HSE06 gives F at an interstitial site in amorphous InGaZnO4 formed by cooling at 270 K/ps (averaged over sites) (remark: a learned potential made the glass; not checked against measurements; a lower hop is often missed; one hop doesn't show how mobile it is) a lowest single-hop barrier (charge -1, F moves to another place) of 0.95 eV.
HSE06 gives a-In-Ga-Zn-O (In:Ga:Zn = 5:1:3) containing an O_i defect (averaged over sites) (remark: a learned potential made the glass; not checked against measurements; it may sooner change its charge at most sites; a lower hop is often missed) a lowest single-hop barrier (charge -2, the spare oxide ion moves on) of 0.99 eV and a lowest single-hop barrier (charge 0, the O-O bond passes to another pair of O) of 1.44 eV.